Computed values

compound, case, functional, result
intermediate species in Si–O bond rupture via F⁻ attack on Si(OH)₃-OSi(OH)₃ (a molecular model of SiO₂) in aqueous medium, "2 further explicit waters, etchant at 1 mol/L, associative path; at this point: adduct", B3LYP-D4/C-PCM, distance between the central Si and the leaving O 1.714 Å; silicon–fluorine distance in the new bond 1.755 Å; ∠(new ligand–central atom–leaving group) 178 deg
the second intermediate in the aqueous cleavage of the Si-O bond of SiF3-OSiH3 (a cluster model of SiO2) by H2SO4, "3 further explicit waters, etchant at 1 mol/L, its parts already together, associative path; at this point: adduct", B3LYP-D4/C-PCM, distance between the central Si and the leaving O 1.871 Å
first intermediate in the aqueous cleavage of the Si-O bond of SiF2-O in the ring SiF2O(SiH2O)4 (a cluster model of SiO2) by water (helped by H3PO4), "3 further explicit waters, etchant at 1 mol/L, associative path; at this point: adduct", B3LYP-D4/C-PCM, distance between the central Si and the leaving O 1.688 Å
second transition state in the aqueous cleavage of the Si-O bond of Si(OH)3-OPO(OH)2 (a cluster model of phosphosilicate glass) by HF2⁻, "3 further explicit waters, etchant at 1 mol/L, associative path; at this point: Si-O breaks", B3LYP-D4/C-PCM, distance between the central Si and the leaving O 2.190 Å; absolute value of the imaginary frequency 128 cm⁻¹
second intermediate in the aqueous cleavage of the Si-O bond of Si(OSiH3)2F-OSiH3 (a cluster model of SiO2) by HF with H3O⁺, "3 further explicit waters, etchant at 1 mol/L, its parts already together, associative path; at this point: adduct", B3LYP-D4/C-PCM, distance between the central Si and the leaving O 1.925 Å
third transition state in the aqueous cleavage of the Si-O bond of Si(OSiH3)(OH)2-OSiH3 (a cluster model of SiO2) by HF with acetic acid, "3 further explicit waters, etchant at 1 mol/L, its parts already together, associative path; at this point: Si-O breaks", B3LYP-D4/C-PCM, distance between the central Si and the leaving O 2.265 Å; absolute value of the imaginary frequency 124 cm⁻¹
"first transition state in the aqueous cleavage of the Si-O bond of Si(OH)-O at a corner of the prism Si6O9, on the edge between its two triangles, whose other corners bear H (a cluster model of SiO2) by HF with H3O⁺", "3 further explicit waters, etchant at 1 mol/L, its parts already together, associative path; at this point: Si-F forms and H transfer", B3LYP-D4/C-PCM, distance between the central Si and the leaving O 1.638 Å; absolute value of the imaginary frequency 234 cm⁻¹; internuclear distance of the nascent Si–F bond 2.167 Å; angle θ between the incipient bond and the bond to the leaving group (LG) 82 deg
second transition state for H₃PO₄-assisted hydrolysis of the Si–O bond in the SiO₂ cluster model Si(OH)₂F-OSi(OH)₃ in aqueous solution, "3 further explicit waters, etchant at 1 mol/L, associative path; at this point: 2 H transfers", B3LYP-D4/C-PCM, distance between the central Si and the leaving O 1.859 Å; absolute value of the imaginary frequency 629 cm⁻¹
the second transition state in the aqueous cleavage of the Si-O bond of Si(OH)3-OH by water, "3 further explicit waters, in pure water, associative path; at this point: 2 H transfers", B3LYP-D4/C-PCM, distance between the central Si and the leaving O 1.709 Å; absolute value of the imaginary frequency 673 cm⁻¹
the third transition state in the aqueous cleavage of the Si-O bond of SiF3-OSi(OH)F2 (a cluster model of SiO2) by water, "3 further explicit waters, in pure water, associative path; at this point: Si-O breaks and H transfer", B3LYP-D4/C-PCM, distance between the central Si and the leaving O 2.055 Å; absolute value of the imaginary frequency 86 cm⁻¹
gas-phase reaction MoO2Br2 + Si(OCH3)(OSiH3)3 → MoO(OSi(OSiH3)3)(CH3O)Br2, second reactant: a molecular model of a methoxy group; surface modeled: silica, ωB97X-D3(BJ), r(Si···O) in the product (cleaved bond) 4.34 Å; MBO of the broken Si–O bond in the product 0.00; length of the new molybdenum–oxygen bond in the reaction product 1.82 Å; Mayer bond order of the product's new molybdenum–oxygen bond 1.13; length of the new silicon–oxygen bond in the reaction product 1.65 Å; Mayer bond order of the product's new silicon–oxygen bond 1.05
third transition state in the aqueous cleavage of the Si-O bond of Si(CH=CH2)(OH)2-OSiH3 (a cluster model of a low-k film or a silane's monolayer) by HF with H3O⁺, "3 further explicit waters, etchant at 1 mol/L, its parts already together, associative path; at this point: Si-O breaks", B3LYP-D4/C-PCM, distance between the central Si and the leaving O 2.372 Å; absolute value of the imaginary frequency 97 cm⁻¹
"2nd intermediate of Si-O scission in SiO₂ wet etching (etchant HF, water solvent, cluster model Si(OH)F₂-OSiH₃)", "3 further explicit waters, etchant at 1 mol/L, associative path; at this point: adduct", B3LYP-D4/C-PCM, distance between the central Si and the leaving O 1.912 Å
the second transition state in the aqueous cleavage of the Si-O bond of Si(OH)2F-OSiH3 (a cluster model of SiO2) by water (helped by NH4⁺), "3 further explicit waters, etchant at 1 mol/L, associative path; at this point: H transfer", B3LYP-D4/C-PCM, distance between the central Si and the leaving O 1.659 Å; absolute value of the imaginary frequency 517 cm⁻¹
"third TS of the aqueous Si(OSiH₃)(OH)₂-OSiH₃ + HF reaction (Si-O bond-breaking pathway, cluster model of SiO₂)", "1 further explicit water, etchant at 1 mol/L, associative path; at this point: Si-O breaks", B3LYP-D4/C-PCM, distance between the central Si and the leaving O 2.269 Å; absolute value of the imaginary frequency 146 cm⁻¹
intermediate in the aqueous cleavage of the Si-O bond of Si(CH3)(OH)2-OSiH3 (a cluster model of a low-k organosilicate) by H2PO4⁻, "3 further explicit waters, etchant at 1 mol/L, associative path; at this point: adduct", B3LYP-D4/C-PCM, distance between the central Si and the leaving O 1.801 Å
first intermediate on the reaction path for Si–O cleavage by HF₂⁻(aq) in SiO₂ modeled as the SiF₃-OSi(OH)₂F cluster, "3 further explicit waters, etchant at 1 mol/L, associative path; at this point: adduct", B3LYP-D4/C-PCM, distance between the central Si and the leaving O 1.646 Å
fourth transition state in the aqueous cleavage of the Si-O bond of Si(OH)F2-OSiH3 (a cluster model of SiO2) by water (helped by HF), "3 further explicit waters, etchant at 1 mol/L, associative path; at this point: Si-O breaks", B3LYP-D4/C-PCM, distance between the central Si and the leaving O 2.232 Å; absolute value of the imaginary frequency 144 cm⁻¹
first intermediate in the aqueous cleavage of the Si-O bond of SiF2-O in the ring SiF2O(SiH2O)4 (a cluster model of SiO2) by H3PO4, "3 further explicit waters, etchant at 1 mol/L, associative path; at this point: adduct", B3LYP-D4/C-PCM, distance between the central Si and the leaving O 1.648 Å
transition state of the gas-phase reaction CH3C(O)OH + Si(CH3)(OSiH3)3 → CH4 + Si(OSiH3)3(OC(O)(CH3)), singlet path; second reactant: a molecular model of a methyl; surface modeled: a low-k organosilicate, ωB97X-D3(BJ), distance between the Si and O atoms of the bond being made 1.88 Å; BO_Mayer(Si–O) of the forming bond 0.72
gaseous Si(OtBu)2⁺, "doublet, cation of: bis(tert-butoxo)silicon", ωB97X-D3(BJ), Si(center)–O(ligand) distance 1.572 Å; O–Si–O valence angle 117 deg
gas-phase TS connecting the reactants Si(OCH₃)₃(CH₂CH₂CH₃) and cyclo[OSiH₂OSiH₂OSiH₂] with the product Si(OCH₃)₂(CH₂CH₂CH₃)(OSiH₂OSiH₂OSiH₂OCH₃), "singlet path, step 1 of 2; second reactant: a molecular model of a siloxane ring of three Si; surface modeled: silica", ωB97X-D3(BJ), Si–O bond length (longer bond formed by the reaction) 1.98 Å; bond order from Mayer analysis of the longer Si–O bond formed on going from reactants to products 0.45
"first transition state in the aqueous cleavage of the Si-O bond of Si(CH3)-O at a corner of the cage Si4O6, whose other corners bear H (a cluster model of a low-k organosilicate) by HF2⁻", "3 further explicit waters, etchant at 1 mol/L, associative path; at this point: Si-F forms", B3LYP-D4/C-PCM, distance between the central Si and the leaving O 1.682 Å; absolute value of the imaginary frequency 115 cm⁻¹; internuclear distance of the nascent Si–F bond 2.177 Å; angle θ between the incipient bond and the bond to the leaving group (LG) 82 deg
second intermediate in the aqueous cleavage of the Si-O bond of Si(OH)2-O in the ring Si(OH)2O(Si(OH)2O)3 (a cluster model of SiO2) by water, "3 further explicit waters, in pure water, associative path; at this point: adduct", B3LYP-D4/C-PCM, distance between the central Si and the leaving O 1.759 Å
the second transition state in the aqueous cleavage of the Si-O bond of Si(OSiH3)(OH)2-OSiH3 (a cluster model of SiO2) by HF with acetic acid, "3 further explicit waters, etchant at 1 mol/L, its parts already together, associative path; at this point: H transfer", B3LYP-D4/C-PCM, distance between the central Si and the leaving O 1.843 Å; absolute value of the imaginary frequency 302 cm⁻¹
second intermediate in the aqueous cleavage of the Si-O bond of Si(OH)2F-OSiH3 (a cluster model of SiO2) by HF with H3PO4, "3 further explicit waters, etchant at 1 mol/L, its parts already together, associative path; at this point: adduct", B3LYP-D4/C-PCM, distance between the central Si and the leaving O 1.919 Å
first transition state in the aqueous cleavage of the Si-O bond of SiH2(OH)-OSiH3 (a cluster model of hydrogen silsesquioxane) by water (helped by H3PO4), "3 further explicit waters, etchant at 1 mol/L, associative path; at this point: Si-O forms", B3LYP-D4/C-PCM, distance between the central Si and the leaving O 1.689 Å; absolute value of the imaginary frequency 56 cm⁻¹; internuclear distance of the nascent Si–O bond 2.430 Å; angle θ between the incipient bond and the bond to the leaving group (LG) 177 deg
the second transition state in the aqueous cleavage of the Si-O bond of SiF3-OSiH3 (a cluster model of SiO2) by F⁻, "3 further explicit waters, etchant at 1 mol/L, associative path; at this point: Si-O forms", B3LYP-D4/C-PCM, distance between the central Si and the leaving O 1.682 Å; absolute value of the imaginary frequency 85 cm⁻¹; internuclear distance of the nascent Si–O bond 2.972 Å; angle θ between the incipient bond and the bond to the leaving group (LG) 75 deg
the third transition state in the aqueous cleavage of the Si-O bond of Si(CH(CH3)2)(OH)2-OSiH3 (a cluster model of a low-k film or a silane's monolayer) by HF with H3O⁺, "3 further explicit waters, etchant at 1 mol/L, its parts already together, associative path; at this point: H transfer", B3LYP-D4/C-PCM, distance between the central Si and the leaving O 2.012 Å; absolute value of the imaginary frequency 356 cm⁻¹
second transition state in the aqueous cleavage of the Si-O bond of Si(NH2)3-OSiH3 (a cluster model of silicon oxynitride) by H3PO4, "3 further explicit waters, etchant at 1 mol/L, associative path; at this point: 2 H transfers", B3LYP-D4/C-PCM, distance between the central Si and the leaving O 1.883 Å; absolute value of the imaginary frequency 411 cm⁻¹
first transition state in the aqueous cleavage of the Si-O bond of Si(OSiH3)F2-OSiH3 (a cluster model of SiO2) by acid hydrolysis with H3O⁺, "3 further explicit waters, etchant at 1 mol/L, associative path; at this point: Si-O forms", B3LYP-D4/C-PCM, distance between the central Si and the leaving O 1.610 Å; absolute value of the imaginary frequency 152 cm⁻¹; internuclear distance of the nascent Si–O bond 2.292 Å; angle θ between the incipient bond and the bond to the leaving group (LG) 83 deg
the second intermediate in the aqueous cleavage of the Si-O bond of Si(OSi(OH)3)2F-OSi(OH)3 (a cluster model of SiO2) by water, "3 further explicit waters, in pure water, associative path; at this point: adduct", B3LYP-D4/C-PCM, distance between the central Si and the leaving O 1.670 Å